Computed values

Task: estimate the PET-OMat-S (machine-learned potential) result for Y4Cd4Al3Ga (space group Imm2) (remark: doubtful: the cell and its end members may not have kept one structure).
Answer: ΔH_mix relative to YCdAl (P63/mmc) and YCdGa (P63/mmc) -0.555 meV/atom